Simulation summary

crystal & system & functional & remark & result \\
\hline
the reaction Mo(N(CH3)2)4* → Mo(CH3NCH2)(N(CH3)2)3* + H* on Mo(321) precovered with 10.8 H per nm² & 1.67 nm² cell & rev-vdW-DF2 & the barrier may be too low, as DFT didn't follow the whole path & C-H distance in the transition state (breaking bond) 1.57 Å; magnitude of the transition state's imaginary frequency (rigid slab) 847 cm-1; net Bader charge on the adsorbate in the transition state -0.71 e; zero-point correction to the forward barrier -0.17 eV \\
shorted FeCAP made of (001)-oriented Pca21 HfO$_2$ and W(110) electrodes & 8 cation planes thick, bcc W strained to fit the film, abrupt single-domain model, polarization counted from cubic fluorite, with 1/2 H added for each outermost cation at its top interface, polarized away from the top interface & TASK on r2SCAN+rVV10 geometries & not checked against measurements & out-of-plane electric field in the film (negative if it opposes the polarization) 1.9 MV/cm \\
amorphous Ga-Zn oxide (Ga:Zn = 1:5) & Zn atom (bonded to 5 O; to 4 O without the defect; 2.74 Å from the defect) at interstitial H (charge -1; as a hydroxyl; nearest metals Zn at 2.5 Å, Zn at 2.6 Å, Zn at 2.7 Å, Zn at 2.8 Å and Zn at 2.9 Å) & r2SCAN & such values missed their lab check; a learned potential made the glass; metals trap two of the electrons, and in HSE06 such forms are almost never as stable as charge +1; includes a lasting rearrangement of the glass & quadrupole coupling C_Q of ⁶⁷Zn 21.7 MHz; field-gradient asymmetry η 0.78 \\
the fourth transition state in the aqueous cleavage of the Si-O bond of Si(OH)2F-OSi(OH)3 (a cluster model of SiO2) by water & 6 further explicit waters, in pure water, associative path; at this point: Si-O breaks & B3LYP-D4/C-PCM & - & Si-O distance (bond to the leaving group) 2.561 Å; magnitude of the imaginary frequency 57 cm-1 \\
the reactant complex of the gas-phase ligand exchange RhH2Cl + AlH3 → RhH3 + AlH2Cl & singlet & ωB97X-D3(BJ) & - & Rh-Cl distance (bond that the reaction breaks) 2.24 Å; Rh-Cl Mayer bond order (bond that the reaction breaks) 0.93; Al-H distance (bond that the reaction breaks) 1.78 Å; Al-H Mayer bond order (bond that the reaction breaks) 0.39; Rh-H distance (bond that the reaction forms) 1.65 Å; Rh-H Mayer bond order (bond that the reaction forms) 0.55 \\
In$_2$O$_3$ in the amorphous phase & O atom (bonded to 4 In; 3.98 Å from the defect) at interstitial H (charge +1; as a hydroxyl; nearest metals In at 2.5 Å, In at 2.6 Å, In at 2.6 Å, In at 3.0 Å and In at 3.4 Å) & HSE06 on r2SCAN geometries & such values missed their lab check; a learned potential made the glass & quadrupole coupling C_Q of ¹⁷O 2.89 MHz \\
hydroxylated monoclinic HfO$_2$(-111) surface with terminal and bridging OH densities of 2.3 and 2.3 nm⁻², respectively & reaction O-H* + FeCp2 → O-Fe(C5H5)* + CpH (first ligand exchange), A = 1.31 nm² per surface cell & HSE06-D3(BJ)//r2SCAN+rVV10 & not checked against measurements; the path was followed in a higher electronic state & reaction energy (from the separated reactants to the adsorbed products, before desorption) 0.43 eV; desorption energy of the gaseous product -0.36 eV \\
the aqueous cleavage of the Si-H bond of Si(OH)3-H by NH2O⁻ & 3 further explicit waters, etchant at 1 mol/L, associative path & PBE0-D3(BJ)/SMD//B3LYP-D4 & this method missed its lab check & Gibbs energy barrier at 25 °C (largest rise from the reactants or any minimum reached first) 69.9 kJ/mol; log10 of the Eyring rate per bond in s⁻¹ (25 °C, 1 mol/L of etchant) 0.6 \\
amorphous gallium zinc oxide with an atomic Ga:Zn ratio of 2:1 & O atom (bonded to 1 Ga and 3 Zn; 2.31 Å from the defect) at an O vacancy (charge +2; the missing O was bonded to 2 Ga and 1 Zn; nearest metals Ga at 2.1 Å, Zn at 2.1 Å, Ga at 2.5 Å, Zn at 2.8 Å and Ga at 3.1 Å) & LAK on r2SCAN geometries & such values missed their lab check; a learned potential made the glass; includes a lasting rearrangement of the glass & quadrupole coupling C_Q of ¹⁷O 3.74 MHz \\
fluorinated wurtzite ZnO(0001), with 5.6 bridging F per nm² & recoil ejection of O from the surface, T = 0 K, cell area A = 1.08 nm², outward recoil ⊥ surface, O bound to 4 substrate Zn atoms, height −1.69 Å relative to the topmost atom & r2SCAN molecular dynamics & not checked against measurements & outward kinetic energy left to the O once it has escaped (estimated after a recoil of 8.959 eV) 0.24 eV; outward kinetic energy left to the O once it has escaped (estimated after a recoil of 10.05 eV) 1.68 eV \\
wurtzite GaN & pair made of a substitutional P impurity at the N site and a substitutional Fe impurity at the Ga site (P$_{N}$–Fe$_{Ga}$), charge 0, spin 5/2, about C3v symmetry, nucleus: Ga with 4 N at 1.94 to 1.96 Å, 4.8 Å from the atom with the most spin & r2SCAN on HSE06 geometries & the isotropic part lacks core polarization; in a test radical the isotropic part was over 25% off the all-electron value & isotropic ⁶⁹Ga hyperfine coupling a 4.45 MHz; axial ⁶⁹Ga hyperfine coupling b (A∥ = a + 2b) 0.49 MHz \\
the aqueous cleavage of the In-O bond of In(OH)2(H2O)-OSn(OH)3 (a cluster model of an oxide of In, Ga, Zn or Sn, such as IGZO or ITO) by water & 3 further explicit waters, in pure water, hydrolysis & r2SCAN-D4/SMD//B3LYP-D4 & this method missed its lab check; the change with temperature is unreliable; the metal has fewer neighbors than in many solids, so may react far more easily than its film; the metal may hold too few waters; ωB97M-V's barriers on metals are below measured ones; forms with a further bridge, which can be much lower, were left out & log10 of the Eyring rate per bond in s⁻¹ (80 °C, in pure water) 5.9; log10 of the Eyring rate per bond in s⁻¹ (160 °C, in pure water) 7.0 \\